crystal	system	theory	HOMO energy [eV]	LUMO energy (may be a diffuse state) [eV]	continuum solvation energy [kJ/mol]	dipole moment (about the center of mass) [D]
aqueous [Sn(C6H4O2)(OH)3(H2O)]⁻	octahedral, singlet, ligand bound by 2 phenolic O; ligand, in any protonation state: catecholate	ωB97M-V/SMD//B3LYP-D4 with no outer waters	-7.582	0.466	-297.0	6.99
aqueous [Co(NH2OH)3(H2O)3]²⁺	octahedral, quartet, ligand bound by 1 O on N and 2 amine N, protonated at O on N ×2 and amine N; ligand, in any protonation state: hydroxylamine	ωB97M-V/SMD//B3LYP-D4 with no outer waters	-9.827	0.482	-866.8	7.29